## 2×1-reconstructed Ge(100) slab with both atoms of every dimer singly H-terminated, Cl atom (in Cl5Si2; bonded to Si; one of 5 alike) of the adsorbed product of the step Ge-H* + Si2Cl6 → Ge-Si(SiCl3)Cl2* + HCl (SiCl3 = trichlorosilyl), coverage 0.78 per nm²
r²SCAN+rVV10 results
remark: the product may have lower forms
length of the Cl–Si bond: 2.03 Å
vertical position with respect to the top non-H surface atom prior to adsorption: 5.7 Å

## chlorine-terminated silicon (111) with one chlorine atom on each outermost silicon atom, surface Cl atom (bonded to Si of the adsorbate; 3.0 Å above the adsorbate-free surface's top heavy atom) beside reacted Si2H6 (split into SiH3 (on Si) and ClH3Si (with Cl from the slab, with no bond to the surface)), coverage 0.87 per nm²
r²SCAN+rVV10 results
remark: other products may be lower
surface–adsorbate Cl–Si bond length: 2.06 Å